Simulation summary

## tetragonal CoCuAl(110) surface (space group I4mm, tetragonal), t$_{film}$ = 10.0 Å
DFT (r2SCAN) results
remark: doubtful: it includes the strain energy of another functional's geometry
surface energy: 2.02 J/m²

## hexagonal ordered In$_{0.5}$Al$_{0.25}$Ga$_{0.25}$Sn$_2$P (space group P-6m2, hexagonal)
PET-MAD-S 1.6 (machine-learned potential) results
volume: 24.1 Å³ per atom

## orthorhombic YAlO$_3$ (yttrium orthoaluminate) (space group Imma, orthorhombic), V$_{Y}^{0}$ defect, cell size N$_{atoms}$ = 40
DFT (PBEsol) results
net spin moment of the cell: 2.998 μB
largest spin moment on one atom: 0.428 μB

## NaLiY2Se4 (space group C2/m), (010) surface, 6.1 Å film
HSE06@PBE results
electron affinity: 2.67 eV

## rhombohedral Bi$_2$Te$_3$ (bismuth telluride) (space group R-3m, rhombohedral), freestanding sheet, thickness of 2 layers
PBE+D3(BJ) results
ionization potential: 4.96 eV
experiment: Bi2Te3 (R-3m): ionisation energy 5.3 eV (photoemission threshold)

## orthorhombic LiNO2(110) slab (space group Imm2), 13.9 Å thick film
DFT (PBE) results
ionization potential: 6.26 eV

## cubic Cs$_2$PbGeCl$_6$ (space group Fm-3m, cubic)
DFT (r2SCAN) results
mean electronic relative permittivity: 4.494
long-wavelength refractive index (mean over directions): 2.120
birefringence (extraordinary less ordinary index): 0.000

## C40 niobium disilicide(0001) surface, t$_{film}$ = 10.9 Å
DFT (PBE) results
work function: 3.86 eV
experiment: NbSi2 (P6222): work function 4.18 eV (298 K)